Computed values

We ran PBEsol on HSE06 geometries on N on Ga's site in wurtzite GaN in P63mc (charge -2, spin 1, about C1 symmetry, nucleus: Ga with 4 N at 1.91 to 1.93 Å, 1.91 Å from the atom with the most spin) (remark: the state is in doubt; the ground state is unsure; the isotropic part lacks core polarization) and found that its isotropic hyperfine parameter a(⁶⁹Ga) is 218 MHz and its dipolar hyperfine coupling T(⁶⁹Ga) (A∥ = A_iso + 2T) is 16.3 MHz.
We ran PBEsol on HSE06 geometries on the Ag_Ga defect in beta-Ga2O3 in C2/m (charge 0, spin 1, on the Ga site with 6 O at a mean 2.00 Å, about Cs symmetry, nucleus: Ga with 6 O at 1.93 to 2.09 Å, 3.13 Å from the atom with the most spin, mean of 2 alike) (remark: the isotropic part lacks core polarization) and found that its isotropic hyperfine parameter a(⁶⁹Ga) is -14.9 MHz and its dipolar hyperfine coupling T(⁶⁹Ga) (A∥ = A_iso + 2T) is 0.12 MHz.